DFT results

With HISS, we obtain for the (110) surface of Rh4Cu [I4/m] (12.6 Å film) an E$_{vac}$ − E$_{F}$ of 4.61 eV.
With r²SCAN, we obtain for the (11-20) surface of trigonal RhY$_{2}$Zn$_{6}$ [P-3m1] (8.4 Å thick film) an E$_{vac}$ − E$_{F}$ of 4.15 eV.
Calculations on the (010) surface of monoclinic BaBiGePt$_{2}$ [P2$_{1}$/m] (9.3 Å thick film) with GGA-PBEsol yield an E$_{vac}$ − E$_{F}$ of 3.64 eV.
With GAM, we obtain for the (010) surface of monoclinic CuInMg$_{4}$ [C2/c] (12.4 Å thick film) an E$_{vac}$ − E$_{F}$ of 3.63 eV.
With r2SCAN+SOC, we obtain for the (010) surface of monoclinic Au$_{4}$HfSc [C2/m] (8.8 Å thick film) an E$_{vac}$ − E$_{F}$ of 4.11 eV.
With GGA-PBEsol, we obtain for the (010) surface of orthorhombic AlCu$_{5}$Pt$_{6}$ [Cmmm] (5.9 Å thick film) an E$_{vac}$ − E$_{F}$ of 5.26 eV.
With r2SCAN+SOC, we obtain for the (11-20) surface of WCuAl [P3112] (8.8 Å film) an E$_{vac}$ − E$_{F}$ of 4.45 eV.
With v2-sregTM, we obtain for a thin film exposing the (100) face of Pd$_{2}$Si$_{2}$Y (thickness of about 8 Å, with substitution of the outermost Pd by Ni) an E$_{vac}$ − E$_{F}$ of 4.20 eV.
With HSE06, we obtain for the (010) surface of MnB4 [Pnnm] (8.0 Å film) (remark: doubtful) an E$_{vac}$ − E$_{F}$ of 5.75 eV.
With HSE06, we obtain for a (100) film of Mg2Ir3Zn6 (about 9 Å thick (on the ordered crystal's own axes), with Ca for the outermost Mg) an E$_{vac}$ − E$_{F}$ of 3.14 eV.
Calculations on the (010) surface of monoclinic CS$_{5}$Y$_{5}$ [C2/m] (8.1 Å thick film) with r²SCAN yield an E$_{vac}$ − E$_{F}$ of 2.88 eV.
With LDA, we obtain for the (11-20) surface of hexagonal C$_{2}$GaSnZr$_{4}$ [P-6m2] (6.6 Å thick film) an E$_{vac}$ − E$_{F}$ of 3.37 eV.
Calculations on the (110) surface of LaY3Ag2 [P4/mmm] (10.1 Å film) with r²SCAN yield an E$_{vac}$ − E$_{F}$ of 3.12 eV.
With LDA, we obtain for the (10-10) surface of rhombohedral AuNiPd$_{2}$ [R-3m] (6.4 Å thick film) an E$_{vac}$ − E$_{F}$ of 5.36 eV.
Calculations on the (100) surface of tetragonal InNi$_{2}$Pu$_{2}$ [P4/mbm] (3.5 Å thick film) with GGA-PBEsol (remark: not the ground state) yield an E$_{vac}$ − E$_{F}$ of 2.91 eV.
With HSE06, we obtain for the (100) surface of orthorhombic Ge$_{2}$Sc [Cmcm] (7.7 Å thick film) an E$_{vac}$ − E$_{F}$ of 3.22 eV.